- N on O's site in a stack of amorphous HfO2 and amorphous SiO2 between TiN(001) electrodes with 1.7 more O per nm², interface 2 (electrode/a-SiO2), 2.1 Å from the electrode's outer plane, site bound to 1 Si + 1 Ti, 8.6×10¹³ /cm²: r2SCAN meta-GGA (remark: one site in one model) Bader electrons gained by the electrode from the defect -0.22, shortest bond length of the N atom, to Si 1.67 Å, net atomic charge of N from Bader analysis -1.69 e
- regular Ga-O bond near the interface of Al2O3 on GaN(0001), 0.1 Å into the amorphous Al2O3 from interface 1, the Ga face, (0001), of GaN against Al2O3, total charge 0, reaction: Ga-O + H2 → Ga-H + H-O: HISS (remark: one path at one site in one model; not checked against measurements) forward energy barrier 0.92 eV, reverse reaction barrier 0.43 eV, reaction energy (negative = exothermic) 0.48 eV
- O-deficient orthorhombic Pca2_1 Hf0.5Zr0.5O2 with uncompensated vacancies on 1.56% of the O sites, film orientation (001), -2% biaxial strain, Hf16Zr16O63 simulation cell, one quasi-random structure: r2SCAN+rVV10 mean Bader net atomic charge on hafnium 2.72 e, mean Bader net atomic charge on zirconium 2.61 e, mean Bader net atomic charge on oxygen -1.35 e
- reaction Sc(MeCp)2* → Sc(MeCp)* + (MeCp)* on Al/Sc-terminated Al3Sc(111): rev-vdW-DF2 (remark: this method missed its lab check; DFT didn't follow the whole path) activation energy from the adsorbed reactant 0.54 eV
- the reaction MoF6* + H* → MoF5* + HF* on Mo/N-terminated β-Mo2N(001): RPBE//rev-vdW-DF2 (remark: this method puts whole depositions too far uphill) reaction energy relative to isolated adsorbed species, without coadsorbate interactions -0.77 eV
- rhodium monosilicide (Pnma), vacancies created by randomly removing Rh atoms, concentration 6% on the rhodium sublattice, 3.0 per 100 sites overall, frozen ions, orientationally averaged: r2SCAN + Kubo-Greenwood on PBEsol geometries (remark: not checked against measurements; the host has few or slow carriers, so it may be off severalfold) residual resistivity ρ0 235 uOhm cm, specific residual resistivity of the defects ρ0/c 78 μΩ cm per % of sites
- amorphous In-Ga-O with In:Ga = 3:1, O atom (bonded to 2 In and 1 Ga; 3.49 Å from the defect) at an O vacancy holding one H (charge +1; as H on metal; the missing O was bonded to 4 In; nearest metals In at 2.1 Å, In at 2.2 Å, In at 2.3 Å, In at 3.0 Å and Ga at 3.3 Å): r2SCAN meta-GGA (remark: such values missed their lab check; a learned potential made the glass) C_Q (e²qQ/h) of ¹⁷O -3.91 MHz, ηQ 0.57
- magnesium- and tantalum-codoped wurtzite AlN, with 25% and 12.5% of cation sites occupied, respectively, -2% biaxially strained (0001) film, disorder represented by a single Al30Mg12Ta6N48 SQS, concerted polarization flip through the flat-layered hexagonal structure: r2SCAN meta-GGA (remark: the same calculation in r2SCAN+rVV10 missed its lab check; real films switch at far lower fields) Ec (intrinsic, max. path slope, forward) 33.4 MV/cm, intrinsic coercive field from the maximum slope of the switching path, backward 31.6 MV/cm
- the reaction CH3NH* → CH2NH* + H* on Si-terminated hexagonal MoSi2(10-11): harmonic transition-state theory on rev-vdW-DF2 (remark: this method missed its lab check on barriers) log₁₀ of the forward rate constant kf (s⁻¹) at 200 °C -0.4, log₁₀ of the forward rate constant kf (s⁻¹) at 300 °C 1.9, log₁₀ of the forward rate constant kf (s⁻¹) at 400 °C 3.5, log10 of the site-normalized backward rate constant in s⁻¹ at unit coverages, 300 °C 3.0
- amorphous InGaZnO_x (In/Ga/Zn molar ratio 1/1/2), Zn atom (bonded to 4 O; 3.91 Å from the defect) at an O vacancy holding two H (charge 0; as two H on metals; the missing O was bonded to 2 In and 2 Zn; nearest metals Zn at 2.1 Å, Zn at 2.2 Å, In at 2.2 Å, In at 2.5 Å and Zn at 3.5 Å): r2SCAN meta-GGA (remark: not checked against measurements; a learned potential made the glass; with the core hole its sign may differ) initial-state Zn 1s binding energy relative to the average for zinc in the defect-free film -0.12 eV, Zn 1s binding energy shift in the initial-state approximation, relative to the same atom without the defect 0.12 eV
- gas-phase reaction Si(NH2)3(NMe2) → Si(NH2)3 + NMe2: ωB97M(2)//PBE0-D3(BJ) (remark: not checked against measurements) ΔH_diss(298 K) of the bond 424.1 kJ/mol
- amorphous gallium zinc oxide (1:1 Ga:Zn) with one O replaced by Cl, charge -1, as a chloride ion, with two electrons trapped near it, with Cl bonded to Zn at 2.37 Å, Ga at 2.62 Å, Ga at 2.67 Å, Zn at 2.84 Å: r2SCAN meta-GGA (remark: a learned potential made the glass) wavenumber of the highest harmonic normal mode of the defect in a frozen host 238 1/cm, Bader charge q_Bader of that Cl -0.69 e
- Si(100)-(2×1):Cl with one Cl per dimer atom, etch step (*Si)2(*SiCl)SiCl + H2O(g) + H2O(g) → (*Si)2(*SiCl)Si(OH) + HCl(g) + H2O(g) (H2O replacing Cl, with a second H2O as the proton's relay), in-plane cell area of 1.18 nm²: r2SCAN+rVV10 (remark: this method missed its lab check on barriers) activation barrier relative to the adsorbed reactants 0.16 eV, transition-state energy minus the sum of the isolated reactant energies -0.40 eV, ΔE‡_rev (adsorbed products → TS) 0.34 eV, overall activation barrier including desorption (largest uphill energy difference from any state to a later one) 0.85 eV
- free-standing 1T-ZrS2 monolayer with F at the S site: HSE06 hybrid DFT (remark: such sites, shapes and spins missed their lab check) spin magnetic moment per supercell, charge state +1 0.0 μ_B, F–Zr bond length to the nearest neighbor (q = +1) 2.33 Å, q_Bader(F), charge state +1 -0.84 e
- wurtzite aluminium nitride (P63mc), O interstitial (O(i)), charge -1, spin 1/2, about Cs symmetry, nucleus: Al with 4 N at 1.77 to 1.91 Å, 1.77 Å from the atom with the most spin: HSE06 hybrid DFT (remark: this charge is never the stable one; the isotropic part lacks core polarization) isotropic hyperfine parameter a for ²⁷Al -28.4 MHz, axial part b of the aluminum-27 hyperfine interaction (A∥ = A_iso + 2b) 2.11 MHz
- ScAg2In (Fm-3m), r2SCAN structure: HSE06 hybrid DFT Fermi velocity averaged over the Fermi surface 7.70 ×10⁵ m/s
- gaseous Ti(O)H2⁺, doublet, rearranged, cation of: dihydridooxotitanium: ωB97X-D3(BJ) harmonic vibrational frequency of mode 1 of 6 (ascending order) 318 1/cm, harmonic vibrational frequency of mode 2 of 6 (ascending order) 407 1/cm, harmonic vibrational frequency of mode 3 of 6 (ascending order) 423 1/cm, harmonic vibrational frequency of mode 4 of 6 (ascending order) 925 1/cm, harmonic vibrational frequency of mode 5 of 6 (ascending order) 1857 1/cm, harmonic vibrational frequency of mode 6 of 6 (ascending order) 3858 1/cm
- amorphous In-Zn-O with In:Zn = 2:1, Zn atom (bonded to 4 O at 1.91 to 2.05 Å), no defects, quench #1: LAK on r2SCAN geometries (remark: such values missed their lab check; a learned potential made the glass) ⁶⁷Zn C_Q 19.7 MHz
- monoclinic HfO2 (P21/c), interstitial H next to interstitial N, net spin 1 μB at charge +1 and 0 μB at charge 0, in a metastable form at charge 0: HSE06 hybrid DFT (remark: one charge is never the lowest (negative U); the host also self-traps holes; such values missed their lab check) photoluminescence linewidth at 0 K for recombination of a valence-band hole with the defect in charge state 0 0.55 eV
- amorphous InGaZnO4 (cooled at 3 K/ps), O atom (bonded to 1 In, 2 Ga and 1 Zn; to 1 In, 1 Ga and 1 Zn without the defect; 2.60 Å from the defect) at an O vacancy holding one H (charge +1; as H on metal; the missing O was bonded to 3 Ga; nearest metals Ga at 1.6 Å, Ga at 2.1 Å, Ga at 2.7 Å, Ga at 2.8 Å and In at 3.3 Å): r2SCAN meta-GGA (remark: not checked against measurements; a learned potential made the glass; includes a lasting rearrangement of the glass; without the cell's charged background, about 0.2 eV higher per unit of positive charge; with the core hole its sign may differ) initial-state O 1s binding energy relative to the average for oxygen in the defect-free film 0.10 eV, O 1s binding energy shift in the initial-state approximation, relative to the same atom without the defect -0.07 eV
- gas-phase reaction PdCp2 + H2O → PdCp(OH) + CpH: ωB97M(2)//PBE0-D3(BJ) (remark: not checked against measurements; a ground state's spin is unsure) heat of reaction at 298 K (ΔH, negative if exothermic) 140.3 kJ/mol
- the gas-phase dissociative ionization e⁻ + WOCl4(NCMe) → WOCl4 + MeCN⁺ + 2 e⁻, NCMe: acetonitrile: r2SCAN-D4//ωB97X-D3(BJ) (remark: not checked against measurements) 0 K thermochemical threshold energy 12.35 eV
- bare (001) surface of C54-TiSi2, N atom (bonded to O and N, and to Si and Ti of the surface) of intact adsorbed N2O, adsorbed at a surface density of 0.64 × 10¹⁴ per cm²: r2SCAN+rVV10 (remark: the thin slab distorts; the surface is metastable, as it has a lower form; at best metastable, as a reacted form is lower) bond distance R(N–O) 1.38 Å, d_N-N 1.42 Å, N(adsorbate)-Si(surface) bond distance 1.78 Å, N(adsorbate)-Ti(surface) bond distance 2.12 Å, height relative to the topmost heavy atom of the surface before adsorption 1.0 Å
- gas-phase dissociation WCp(CO)2(NO)⁺ → WCp(CO)2⁺ + NO: ωB97M-V//ωB97X-D3(BJ) (remark: not checked against measurements; far from the other functionals; a ground state's spin is unsure) dissociation energy at 0 K 3.10 eV